{"compound": "ScCoCuIn", "space_group": "F-43m", "method": "MACE-MPA-0 (machine-learned potential)", "polycrystalline P-wave velocity [km s⁻¹]": 4.685, "polycrystalline shear wave velocity [km s⁻¹]": 2.379, "Debye temperature from elastic constants [K]": 316.7}
{"compound": "Pt2Co3Fe3", "space_group": "No. 69", "method": "HSE06 hybrid DFT", "remark": "doubtful: it relaxed to a cell whose proportions differ from the given one's by over 8%", "polycrystalline P-wave velocity [km s⁻¹]": 4.744, "polycrystalline shear wave velocity [km s⁻¹]": 2.454, "Debye temperature from elastic constants [K]": 345.1}
{"compound": "ScTaAu8", "space_group": "P4/m", "method": "DFT (PBEsol)", "polycrystalline P-wave velocity [km s⁻¹]": 3.692, "polycrystalline shear wave velocity [km s⁻¹]": 1.655, "Debye temperature from elastic constants [K]": 216.1}
{"compound": "AlPt2Mn", "space_group": "No. 123", "method": "DFT (PBEsol)", "remark": "not the ground state", "polycrystalline P-wave velocity [km s⁻¹]": 4.710, "polycrystalline shear wave velocity [km s⁻¹]": 2.447, "Debye temperature from elastic constants [K]": 336.2}
{"compound": "TaNbCrFe", "space_group": "P4mm", "method": "DFT (PBEsol)", "polycrystalline P-wave velocity [km s⁻¹]": 5.465, "polycrystalline shear wave velocity [km s⁻¹]": 2.622, "Debye temperature from elastic constants [K]": 364.0}
{"compound": "MnCuSrSe3", "space_group": "No. 63", "method": "DFT (PBEsol)", "polycrystalline P-wave velocity [km s⁻¹]": 3.893, "polycrystalline shear wave velocity [km s⁻¹]": 2.003, "Debye temperature from elastic constants [K]": 243.7}
{"compound": "MnPt2Fe", "space_group": "No. 65", "method": "r2SCAN meta-GGA", "polycrystalline P-wave velocity [km s⁻¹]": 4.508, "polycrystalline shear wave velocity [km s⁻¹]": 2.231, "Debye temperature from elastic constants [K]": 305.6}
{"compound": "Pt4Ca4Si3Ge", "space_group": "No. 146", "method": "DFT (PBEsol)", "polycrystalline P-wave velocity [km s⁻¹]": 3.891, "polycrystalline shear wave velocity [km s⁻¹]": 1.490, "Debye temperature from elastic constants [K]": 181.7}
{"compound": "L12 CuPd3", "method": "MEAM (force field)", "polycrystalline P-wave velocity [km s⁻¹]": 4.678, "polycrystalline shear wave velocity [km s⁻¹]": 2.092, "Debye temperature from elastic constants [K]": 292.9}
{"compound": "RhCo5Ni2", "space_group": "Pmmn", "method": "DFT (PBEsol)", "polycrystalline P-wave velocity [km s⁻¹]": 6.326, "polycrystalline shear wave velocity [km s⁻¹]": 3.395, "Debye temperature from elastic constants [K]": 509.3}
{"compound": "K2Na2Ag2SbBi", "space_group": "No. 6", "method": "DFT (PBEsol)", "polycrystalline P-wave velocity [km s⁻¹]": 2.698, "polycrystalline shear wave velocity [km s⁻¹]": 1.411, "Debye temperature from elastic constants [K]": 150.8}
{"compound": "GaCo5Mn6", "space_group": "No. 65", "method": "DFT (PBEsol)", "polycrystalline P-wave velocity [km s⁻¹]": 6.460, "polycrystalline shear wave velocity [km s⁻¹]": 3.591, "Debye temperature from elastic constants [K]": 528.1}
{"compound": "Mn2VZrHf2Si4", "space_group": "No. 8", "method": "DFT (PBEsol)", "polycrystalline P-wave velocity [km s⁻¹]": 6.090, "polycrystalline shear wave velocity [km s⁻¹]": 3.413, "Debye temperature from elastic constants [K]": 458.8}
{"compound": "Zn2MoTi2Zr", "space_group": "No. 65", "method": "DFT (PBEsol)", "polycrystalline P-wave velocity [km s⁻¹]": 5.119, "polycrystalline shear wave velocity [km s⁻¹]": 2.415, "Debye temperature from elastic constants [K]": 320.2}
{"compound": "Al3Ga2BSb2As4", "space_group": "No. 8", "method": "MACE-MPA-0 (machine-learned potential)", "polycrystalline P-wave velocity [km s⁻¹]": 4.780, "polycrystalline shear wave velocity [km s⁻¹]": 2.516, "Debye temperature from elastic constants [K]": 291.5}
{"compound": "Mg8SiSn3", "space_group": "No. 221", "method": "DFT-LDA", "polycrystalline P-wave velocity [km s⁻¹]": 5.130, "polycrystalline shear wave velocity [km s⁻¹]": 2.974, "Debye temperature from elastic constants [K]": 341.4}